Simulation summary

Task: estimate the PET-MAD-S 1.6 (machine-learned potential) result for orthorhombic In3GaTe2Se2 [F222] (uniaxial strain ε = -2% along [001]).
Answer: mean atomic volume 29 Å³ per atom